Simulation summary

| formula | symmetry | case | method | remark | result |
|---|---|---|---|---|---|
| CH$_2$CHCH adsorbate on the IrAl(110) slab with mixed Al–Ir termination and a pre-existing Al adlayer of 3.9 atoms/nm² | - | supercell area of 1.02 nm² | rev-vdW-DF2 | - | nearest-neighbour C_ads–Al_surf distance 1.94 Å; C-H bond length of the adsorbed species 1.10 Å; length of the longest C-C bond within the adsorbed species 1.48 Å |
| α-cristobalite SiO$_2$(101) at a hydroxyl coverage of 4.9 nm⁻² (one OH per silanol Si) | - | reaction Ge-O-H* + SiCl4 → Ge-O-SiCl3* + HCl (next cycle's ligand exchange; following O-H* + GeCl4 → O-GeCl3* + HCl and then O-GeCl3* + H2O → O-GeCl2(OH)* + HCl and then O-GeCl2(OH)* + H2O → O-GeCl(OH)2* + HCl and then O-GeCl(OH)2* + H2O → O-Ge(OH)3* + HCl; the grafted Ge is bonded to one O of the surface), cell area 1.63 nm² | transition-state theory on HSE06-D3(BJ)//r2SCAN+rVV10 | r2SCAN+rVV10 missed its lab check on barriers; a lower path may exist | log10 reaction rate (s⁻¹ per free site, from the gas, 1 Torr, 100 °C) -3.7; log10 reaction rate (s⁻¹ per free site, from the gas, 1 Torr, 200 °C) -2.7; log10 reaction rate (s⁻¹ per free site, from the gas, 1 Torr, 300 °C) -2.0; log10 reaction rate (s⁻¹ per free site, from the gas, 1 Torr, 400 °C) -1.4; decadic logarithm of the unimolecular rate constant (s⁻¹) for reaction of the adsorbed complex at 100 °C 1.3; decadic logarithm of the unimolecular rate constant (s⁻¹) for reaction of the adsorbed complex at 200 °C 3.5 |
| Li_W in a-Ni$_{55}$W$_{45}$ | - | sample mean, one value per site | PBEsol on r2SCAN geometries | not checked against measurements; a learned potential made the glass; only 1 site gave a value | substitution energy with bulk Li and bulk W as reference states 1.02 eV |
| gaseous SeO2Br | - | name: bromodioxoselenium | G0W0@ωB97X-D3(BJ)//ωB97X-D3(BJ) | not checked against measurements | ionization energy of occupied level 1, counted from the highest, degenerate levels grouped 11.1 eV; ionization energy of occupied level 2, counted from the highest, degenerate levels grouped 11.7 eV; ionization energy of occupied level 3, counted from the highest, degenerate levels grouped 11.8 eV; ionization energy of occupied level 4, counted from the highest, degenerate levels grouped 11.8 eV; ionization energy of occupied level 5, counted from the highest, degenerate levels grouped 12.0 eV; ionization energy of occupied level 6, counted from the highest, degenerate levels grouped 12.2 eV |
| amorphous Ga-Zn-O with Ga:Zn = 1:1 | - | O atom (neighbours Ga at 1.80 Å (which has 4 O), Zn at 1.91 Å (4 O), Zn at 1.91 Å (4 O); 3.32 Å from the defect) at an O vacancy (charge +2; the missing O was bonded to 1 Ga and 2 Zn; nearest metals Zn at 2.5 Å, Zn at 2.5 Å, Ga at 2.8 Å, Ga at 3.1 Å and Ga at 3.4 Å) | LAK with a full core hole on r2SCAN geometries | such values missed their lab check; a learned potential made the glass; includes a lasting rearrangement of the glass | O K-edge XANES onset shift (same atom, with defect minus without) -0.63 eV; O K-edge XAS centroid shift vs. the same atom in the defect-free structure -0.02 eV |
| intermetallic Ru$_2$Al$_3$ | I4/mmm, tetragonal | chromium diffusion via vacancies, at a Ru lattice site with a paired Ru vacancy, rich limits bounded by the pure elements or by spontaneously forming vacancies, no competing compounds included | optB86b-vdW on r2SCAN geometries | the same calculation in r2SCAN missed its lab check; an upper bound; diffusion in real samples may be far faster | activation energy of diffusion with equilibrium vacancies, Ru-rich 5.34 eV; activation energy of diffusion with equilibrium vacancies, Al-rich 3.67 eV |
| amorphous 1:3:2 indium-gallium-zinc oxide | - | Zn atom (bonded to 4 O; 3.11 Å from the defect) at an O vacancy with one H 3.9 Å away (charge -1; as H on metal; the missing O was bonded to 2 Ga and 1 Zn; the metals nearest to the vacant site are Zn at 1.2 Å, Ga at 1.8 Å, Ga at 2.2 Å, Zn at 3.1 Å and Zn at 3.6 Å) | LAK on r2SCAN geometries | such values missed their lab check; a learned potential made the glass; metals trap two of the electrons, and in HSE06 such forms are almost never as stable as charge +1; includes a lasting rearrangement of the glass | ⁶⁷Zn quadrupolar coupling constant C_Q 28.2 MHz |
| cleavage of SiH$_2$I$_2$* into SiHI$_2$* and H* on the (111) face of Ni/Si-terminated NiSi predosed with 0.6 iPr-dad per square nanometre | - | 1.54 nm² cell, iPr-dad: 1,4-diisopropyl-1,4-diazabutadiene | harmonic transition-state theory on optB88-vdW//rev-vdW-DF2 | the same calculation in rev-vdW-DF2 missed its lab check on clean surfaces' barriers; an adsorbed state may be short-lived; a lower path, on which other bonds change too, may exist; further bonds break past the saddle | log10 of the forward rate constant in s⁻¹ at 200 °C 0.5; log10 of the forward rate constant in s⁻¹ at 300 °C 2.7; log10 of the forward rate constant in s⁻¹ at 400 °C 4.2 |
| wurtzite AlN | - | silicon incorporated on the aluminum sublattice adjacent to oxygen incorporated on the nitrogen sublattice, charge -1, spin 1/2, about Cs symmetry, nucleus: Al with 1 O at 1.82 Å and 3 N at 1.90 to 1.98 Å, 2.87 Å from the atom with the most spin, mean of 2 alike | HSE06 | the isotropic part lacks core polarization | smallest-magnitude principal value of the ²⁷Al hyperfine tensor 66.4 MHz; intermediate-magnitude principal component of A(²⁷Al) 66.8 MHz; principal ²⁷Al hyperfine coupling of largest magnitude 98.5 MHz |
| intermetallic RhAl | Pm$\bar{3}$m, cubic | titanium incorporated on the aluminum sublattice, rich limits from the elemental reference phases or the onset of spontaneous vacancy formation, neglecting secondary compound phases | RPBE on r2SCAN geometries | not checked against measurements | solution energy of Ti under Rh-rich conditions, relative to bulk Ti -1.42 eV; solution energy of Ti under Al-rich conditions, relative to bulk Ti 0.17 eV |
| zinc-blende GaAs | F-43m | Sn on As's site, charge +1, 2 unpaired electrons, no free-carrier scattering, 1e20 defects/cm³ | HSE06 (partly with r2SCAN force constants) + T-matrix and Boltzmann transport | the same calculation in r2SCAN missed its lab check on dopants that give free carriers; leaves out scattering by the defect's spin or reorientation; rough, as its electronic state depends on the k-points | ⟨τ$_{ph}$-def⁻¹⟩ at 0.5 THz (mass difference only) 0.0042 ns⁻¹; ⟨τ$_{ph}$-def⁻¹⟩ at 1 THz (mass difference only) 0.085 ns⁻¹; ⟨τ$_{ph}$-def⁻¹⟩ at 1.5 THz (mass difference only) 0.73 ns⁻¹; ⟨τ$_{ph}$-def⁻¹⟩ at 2 THz (mass difference only) 6.3 ns⁻¹; ⟨τ$_{ph}$-def⁻¹⟩ at 3 THz (mass difference only) 5.0 ns⁻¹; ⟨τ$_{ph}$-def⁻¹⟩ at 4 THz (mass difference only) 2.2 ns⁻¹ |
| monoclinic HfO2 | P21/c | Sn on Hf's site next to interstitial N, in its lowest form at each charge | r²SCAN | not checked against measurements | relaxation volume in charge state -3 with the Fermi level at the valence band maximum 9.5 Å3; charge-state -3 relaxation volume, Fermi level pinned to the conduction band edge 6.8 Å3; dE_f/dε_∥ ((001) biaxial strain, tension positive, charge state -3, E$_F$ = E$_{VBM}$) -12 meV/%; strain derivative of the defect formation energy under uniaxial tension along [100], charge state -3, Fermi level at the VBM -106 meV/% |
| gas-phase formation of Ir(OH)$_4$F$_2$ and HF from Ir(OH)$_3$F$_3$ and H$_2$O by protonolysis | - | - | PBE0-D3(BJ)//ωB97X-D3(BJ) | the same calculation in ωB97M-V missed its lab check on transition metals' reaction enthalpies; strong spin-orbit coupling is left out | Δ$_r$H(298 K) 0.0 kJ/mol |
| [NbO(HSO$_4$)(SO$_4$)(H$_2$O)$_3$] (solvent: water) | - | pentagonal bipyramidal, singlet, ligand bound by 3 sulfuryl O, protonated at sulfuryl O; ligand, in any protonation state: sulfate | ωB97M-V/SMD//B3LYP-D4 with no outer waters | - | IAO charge on Nb 1.81 e; total IAO charge on coordinated SO$_4$ -1.17 e; intrinsic atomic orbital charge on the hydrogen sulfate ligand -0.8 e; IAO charge on the oxo ligand -0.53 e; IAO group charge averaged over the water ligands 0.23 e; intrinsic atomic orbital (IAO) charge of the most positive hydrogen 0.460 e |
| wurtzite GaN | P6$_3$mc, hexagonal | fluorine at an interstitial site adjacent to a gallium monovacancy, μ$_{tot}$(q = -2) = 0 μB, μ$_{tot}$(q = -3) = 1 μB | DD-r2SCAN | a lower electronic state was found; one charge is never the lowest (negative U); one vibration describes it poorly; such barriers missed their lab check, and real ones can be far lower | E$_b$,n (classical, CC diagram, q = -2 before capture) 0.78 eV |
| Ga$_2$O$_3$ in the amorphous phase | - | O atom (bonded to 3 Ga; 3.62 Å from the defect) at an O vacancy (charge +2; the missing O was bonded to 3 Ga; nearest metals Ga at 2.3 Å, Ga at 2.3 Å, Ga at 2.5 Å, Ga at 3.1 Å and Ga at 3.1 Å) | r²SCAN | such values missed their lab check; a learned potential made the glass | oxygen-17 quadrupolar coupling C_Q 3.42 MHz; η (EFG) 0.24 |